Simulation summary

Calculations on the reaction [C5H7O2]* + Ru(EtCp)2 → EtCp* + [C5H7O2]Ru(EtCp)* (Ru(EtCp)2 = bis(ethylcyclopentadienyl)ruthenium) at a full inhibitor layer of acetylacetone (enol) (bound by Hacac + OH* → C5H7O2* + H2O; 3.3 per nm²) on amorphous HfO2 surface with an OH density of 6.7 nm⁻² (in-plane cell area 1.19 nm², pressure of the gas 10 Pa) with transition-state theory on rev-vdW-DF2//r2SCAN+rVV10 (remark: not checked against measurements; crowded by its periodic images; from a constrained structure, not a true saddle; one patch of a glass that a learned potential made; with estimated vibrations) yield a log10 of the rate constant of the reaction from the adsorbed state in s⁻¹ (250 °C) of -30.8.

Calculations on N on O's site next to Si on Ga's site in InGaZnO4 in P2/m (Ga and Zn ordered in rows, charge 0, C1 symmetry) with PBEsol at r2SCAN's lattice yield a mean distance from Si to 3 O neighbours (for the defect's Si) of 1.689 Å and a bond length N-Si (at the defect) of 1.714 Å.

With transition-state theory on HSE06-D3(BJ)//r2SCAN+rVV10 with a CCSD(T) cluster correction, we obtain for the etch step (*O)2SiF2 + FNO(g) → (*O)SiF3 + *ONO (FNO breaking the Si-O back bond) on amorphous SiO2 surface with 4.1 fluorine atoms per square nanometer (Si center, neighbors before reaction F (1.56 Å), F (1.58 Å), O (1.60 Å) and O (1.61 Å), scission of the 1.61 Å bond, 1.45 nm² cell) (remark: r2SCAN+rVV10 missed its lab check on barriers; a lower path may exist; one patch of a glass that a learned potential made; one site of one small amorphous model; the surface is metastable, as it has a lower form) a log10 of the rate of crossing the barrier in s⁻¹ (from the gas at 1 Torr, per free site, 25 °C) of -2.2, a log10 of the rate of crossing the barrier in s⁻¹ (from the gas at 1 Torr, per free site, 250 °C) of -0.8, a log10 of the rate of crossing the barrier in s⁻¹ (from the gas at 1 Torr, per free site, 600 °C) of 0.1, a log10 of the rate constant of crossing the barrier in s⁻¹ (from the adsorbed state, 25 °C) of 4.2, a log10 of the rate constant of crossing the barrier in s⁻¹ (from the adsorbed state, 250 °C) of 7.1 and a log10 of the rate constant of crossing the barrier in s⁻¹ (from the adsorbed state, 600 °C) of 8.6.

Calculations on RuH(PF3) on Ru(0001) with RPBE//rev-vdW-DF2 (remark: the same calculation in rev-vdW-DF2 missed its lab check; a bond is so stretched that an adsorbate may be little more than its pieces; a ligand is bound by another atom than usual) yield a formation energy (against Ru(s), HF(g), PH3(g) and H2(g)) of -1.18 eV.

Calculations on the gas-phase reaction Co(Me-amd)2 → Co(CH3NC(CH3)N)(Me-amd) + CH3 (Me-amd: N,N'-dimethylacetamidinate) with a collision-limit estimate on PBE0-D3(BJ) with Lindemann falloff (remark: not checked against measurements; a ground state's spin is unsure) yield a log10 of an upper bound on the rate constant in s⁻¹ (300 °C, in 100 Pa of N2) of -11.1.

With HSE06, we obtain for O on N's site next to a vacancy of Al in wurtzite AlN in P63mc (charge +1, spin 3/2, about Cs symmetry, nucleus: Al with 4 N at 1.87 to 1.88 Å, 1.88 Å from the atom with the most spin, mean of 2 alike, the lower in isotropic coupling's size of 2 such) (remark: a state with opposed spins is lower; the ground state is unsure; the isotropic part lacks core polarization) a principal ²⁷Al hyperfine value (smallest in size) of -8.64 MHz, a principal ²⁷Al hyperfine value (middle in size) of -9.71 MHz and a principal ²⁷Al hyperfine value (largest in size) of -9.82 MHz.

Calculations on ZrO2:K (Pca2₁, 6.25% cation-site substitution, 4.69% of O sites vacant for charge balance) (σ = 0, Zr30K2O61 SQS (one configuration), monodomain, direction 1 = longest axis, direction 3 = +P defined from the fluorite structure) with HSE06 (remark: not checked against measurements; a more distorted form of the stress-free polar phase is lower) yield a piezoelectric constant d33 of -0.7 pm/V, a piezoelectric constant d31 of -3.0 pm/V, a piezoelectric constant d32 of -4.4 pm/V, a piezoelectric constant d15 of -4.2 pm/V, a piezoelectric constant d24 of 5.5 pm/V and a piezoelectric constant d33,f of a clamped film (along c) of -3.04 pm/V.

Calculations on a surface Mo atom (bonded to 2 H and 10 Mo; 0.1 Å above the adsorbate-free surface's top heavy atom) beside intact adsorbed H2 on bare (110)-oriented molybdenum surface (θ = 0.89 nm⁻²) with PBEsol ΔSCF on r2SCAN+rVV10 geometries (remark: at best metastable, as a reacted form is lower) yield a core-level Mo 3d5/2 binding energy (from the Fermi level, calibrated to one measured line) of 227.55 eV and a core-level Mo 3d5/2 binding-energy shift (relative to the substrate's own line) of -0.34 eV.

Calculations on the reaction Si-H* + Hf(MeCp)2Me2 → Si-Hf(MeCp)2Me* + CH4 (Hf(MeCp)2Me2 = dimethylbis(methylcyclopentadienyl)hafnium) on dimerized Si(100)-(2×1) surface saturated with one H atom per dimer atom (in-plane cell area 1.18 nm², pressure of the gas 10 Pa) with transition-state theory on optB88-vdW//r2SCAN+rVV10 (remark: r2SCAN+rVV10 missed its lab check on sticking probabilities) yield a log10 of the reverse rate constant in s⁻¹ (250 °C) of -6.5 and a log10 of the reaction probability per collision (250 °C) of -9.3.

With DD-PBE0 on HSE06 geometries, we obtain for interstitial F next to interstitial H in monoclinic ZrO2 in P21/c (charge +1, spin 1/2, about C1 symmetry, nucleus: Zr with 7 O at 2.05 to 2.28 Å, 4.29 Å from the atom with the most spin) (remark: the isotropic part lacks core polarization) an axial ⁹¹Zr hyperfine coupling b (A∥ = a + 2b) of -2.94 MHz.

With B2GP-PLYP-D3(BJ)//ωB97X-D3(BJ), we obtain for I⁻ production by DEA to gas-phase CoI(CO) with Co(CO) as the neutral fragment (remark: not checked against measurements) a thermochemical threshold energy at 0 K of 0.82 eV.

Calculations on the aqueous reaction HCl + Mo(O)2(OH)(OMo(O)2(OH)) → Mo(O)2Cl(OH) + Mo(O)2(OH)2 (undissociated molecules at 1 mol/L in pure water, no explicit solvent) with r2SCAN-D4/SMD//B3LYP-D4 (remark: checked against only a few measurements) yield a Gibbs energy of reaction at 25 °C of -12.8 kJ/mol.

Calculations on MoO2Cl2 adsorbed on a full inhibitor layer of butanethiol (bound by BuSH + OH* → C4H9S* + H2O; 4.1 per nm²) on amorphous MoO3 surface bearing 4.1 OH groups per square nanometer, a model of the native oxide on Mo metal (surface cell area 1.46 nm²) with r2SCAN+rVV10 (remark: one patch of a glass that a learned potential made) yield a shortest distance from the molecule's O to an inhibitor's H of 2.43 Å, a height of the precursor's Mo above the undisturbed layer's top heavy atom of -1.2 Å and a net Bader charge of the adsorbed molecule of -0.02 e.